DFT results

Ti2Co3Al (P4/mmm)
functional: PBEsol+DMFT
largest long-lived d-shell local moment in the paramagnetic state: 0.566 μ_B
largest instantaneous d-shell magnetic moment: 1.605 μ_B

InAuZr (P63mc, no. 186), Hf replacing Zr (Hf_Zr), 1/12 substitution
functional: DFT (r2SCAN)
lattice constant a: 4.590 angstrom
c-axis length: 6.922 angstrom
mean distance between the dopant and its 14 nearest neighbours: 3.219 angstrom
relative change in volume per atom: -0.099 %

Co4WTa (P63mc, no. 186)
functional: DFT (PBEsol)
remark: without LO-TO splitting
highest Γ-point phonon frequency: 401 cm-1

Zn6TaTi2 (P6/mmm, no. 191), Au replacing Zn (Au_Zn), 1/18 substitution
functional: HSE12s
average DOS within approximately ±0.4 eV of the Fermi level: 0.470 states/eV per atom

Be17Hf2 (R-3m), neutral Hf vacancy, 38-atom cell
functional: hybrid DFT (HSE06)
average DOS within approximately ±0.4 eV of the Fermi level: 0.144 states/eV per atom

NiPt4Fe4 (I4/mmm, no. 139), (100) slab, t_film = 16.1 Å
functional: DFT (r2SCAN)
net magnetization: 1.67 μB per atom

In2NiPd9 (P4/mmm, no. 123), Fe replacing Pd (Fe_Pd) (site 3 of 4), 1/18 substitution
functional: DFT (PBEsol)
lattice constant a: 3.963 angstrom
c-axis length: 11.37 angstrom
mean distance between the dopant and its 12 nearest neighbours: 2.753 angstrom
relative change in volume per atom: -0.457 %

Bi3PtBa (P1, no. 1), La replacing Ba (La_Ba), 1/6 substitution
functional: DFT (r2SCAN)
substitution energy: 0.16 eV